Computed values

DFT (r2SCAN) run on amorphous In₂O₃, In atom (bonded to 5 O; 3.97 Å from the defect) at an O vacancy (charge 0; the missing O was bonded to 3 In; nearest metals In at 1.7 Å, In at 2.1 Å, In at 2.3 Å, In at 3.3 Å and In at 4.0 Å) (remark: not checked against measurements; a learned potential made the glass; the structure isn't a minimum in HSE06; it may ionize in a larger cell; with the core hole its sign may differ) finished: initial-state In 1s core-level binding energy shift relative to the In average in the defect-free film = -0.10 eV, initial-state In 1s core-level shift (CLS) from the same atom's binding energy in the pristine structure = 0.14 eV
RPBE-D3//r2SCAN+rVV10 run on HfI₄/Ge(100)-p(2×2), clean surface with buckled dimers, undissociated, 0.78 molecules/nm² (remark: the same calculation in r2SCAN+rVV10 missed its lab check) finished: adsorption energy E_ads (negative = exothermic) = -1.56 eV
binary-encounter-Bethe (BEB) theory on Hartree-Fock orbitals with an ωB97M-V threshold run on gaseous SeI3, name: selenium triiodide (remark: not checked against measurements) finished: total EI cross section (10 eV) = 0.324 Å², total EI cross section (12 eV) = 2.24 Å², total EI cross section (15 eV) = 5.92 Å², total EI cross section (20 eV) = 11.0 Å², total EI cross section (30 eV) = 16.5 Å², total EI cross section (50 eV) = 19.4 Å²
r2SCAN+rVV10 run on N_Te + V_Te (same atomic plane) in a free-standing 2H-MoTe₂ ML (remark: such values missed their lab check) finished: (+/0) donor level above the valence band = -0.18 eV, donor ionization energy (+/0) = 1.36 eV, Fermi-level position of the +1/0 charge-state transition, with the vacuum level as zero = -5.26 eV, acceptor ionization energy (0/-) = 0.52 eV, (0/-) acceptor level below the conduction band = 0.65 eV, Fermi-level position of the 0/-1 charge-state transition, with the vacuum level as zero = -4.55 eV